{"formula": "hydroxylated (-111) surface of monoclinic ZrO2 with 4.5 bridging OH groups per nm²", "case": "C atom (bonded to 2 C and 2 Co) of intact adsorbed dicobalt hexacarbonyl tert-butylacetylene, coverage = 0.75/nm2", "xc": "r2SCAN+rVV10", "remark": "at best metastable, as a reacted form is lower", "shortest bond length C-C [Å]": 1.34, "longest bond length C-C [Å]": 1.50, "bond length C-Co [Å]": 1.97, "height above the adsorbate-free surface's top heavy atom [Å]": 3.1}